Calculated properties

## MgCd (Pmma)
r2SCAN meta-GGA results
r2SCAN electron-phonon resistivity at 300 K in the lowest-resistivity direction: 5.38 uOhm cm
resistivity ratio of the least conductive to the most conductive direction at the r2SCAN level: 1.46
r2SCAN electron-phonon resistivity at 77 K in the Ziman approximation: 1.20 uOhm cm
temperature coefficient of the phonon-limited resistivity at 300 K in r2SCAN: 0.353 % per K
electron transport lifetime τ<sub>tr</sub> at 300 K (Drude model, r2SCAN): 16.2 fs
ħω_p (r²SCAN): 6.84 eV

## Ca2Au6Ge3 (R-3c)
r2SCAN meta-GGA results
r2SCAN electron-phonon resistivity at 300 K in the lowest-resistivity direction: 66.25 uOhm cm
resistivity ratio of the least conductive to the most conductive direction at the r2SCAN level: 1.48
r2SCAN electron-phonon resistivity at 77 K in the Ziman approximation: 19.42 uOhm cm
temperature coefficient of the phonon-limited resistivity at 300 K in r2SCAN: 0.340 % per K
electron transport lifetime τ<sub>tr</sub> at 300 K (Drude model, r2SCAN): 4.5 fs
ħω_p (r²SCAN): 3.58 eV

## Dy<sub>5</sub>Se<sub>7</sub> (C2/m, #12)
r2SCAN meta-GGA results
r2SCAN electron-phonon resistivity at 300 K in the lowest-resistivity direction: 41.19 uOhm cm

## Cu<sub>3</sub>Ga (P6<sub>3</sub>/mmc, #194)
r2SCAN meta-GGA results
r2SCAN electron-phonon resistivity at 300 K in the lowest-resistivity direction: 4.00 uOhm cm

## YPd<sub>4</sub> (Imma, #74)
r2SCAN meta-GGA results
r2SCAN electron-phonon resistivity at 300 K in the lowest-resistivity direction: 10.54 uOhm cm

## TaMoN (P4/nmm, #129)
r2SCAN meta-GGA results
r2SCAN electron-phonon resistivity at 300 K in the lowest-resistivity direction: 8.80 uOhm cm

## Zr<sub>2</sub>InN (P6<sub>3</sub>/mmc, #194)
r2SCAN meta-GGA results
r2SCAN electron-phonon resistivity at 300 K in the lowest-resistivity direction: 30.47 uOhm cm

## BiZr<sub>4</sub>Te<sub>3</sub> (Pmmn, #59)
r2SCAN meta-GGA results
r2SCAN electron-phonon resistivity at 300 K in the lowest-resistivity direction: 44.13 uOhm cm

## Ni<sub>3</sub>RhSi<sub>4</sub> (Pm, #6)
r2SCAN meta-GGA results
r2SCAN electron-phonon resistivity at 300 K in the lowest-resistivity direction: 20.21 uOhm cm

## LuGe<sub>2</sub> (Cmcm, #63)
r2SCAN meta-GGA results
r2SCAN electron-phonon resistivity at 300 K in the lowest-resistivity direction: 16.56 uOhm cm
resistivity ratio of the least conductive to the most conductive direction at the r2SCAN level: 2.81
r2SCAN electron-phonon resistivity at 77 K in the Ziman approximation: 4.29 uOhm cm
temperature coefficient of the phonon-limited resistivity at 300 K in r2SCAN: 0.351 % per K
electron transport lifetime τ<sub>tr</sub> at 300 K (Drude model, r2SCAN): 6.2 fs
ħω_p (r²SCAN): 5.77 eV

## Zr<sub>2</sub>PS<sub>2</sub> (R-3m, #166)
r2SCAN meta-GGA results
r2SCAN electron-phonon resistivity at 300 K in the lowest-resistivity direction: 71.43 uOhm cm

## PrNd<sub>6</sub>Se<sub>8</sub> (Fm-3m, #225)
r2SCAN meta-GGA results
r2SCAN electron-phonon resistivity at 300 K in the lowest-resistivity direction: 43.20 uOhm cm